Simulation summary

Formula	Case	Method	Remark	sum of the net Bader charges of the molecule's atoms [e]	Bond length of the molecule [angstrom]	Maximum displacement d_max of any glass atom [angstrom]	E_strain (glass) [eV]
ordinary-density a-SiO2 constructed with a bond-switching algorithm	one H2 molecule, at the transition state in the bottleneck of one simulation cell, within a ring of 7 Si and 7 O, centered 2.39 Å from the nearest atom of the unperturbed glass, shortest contact H···O 2.39 Å	r²SCAN+rVV10	the glass is a bond-switching model	0.00	0.739	0.18	0.04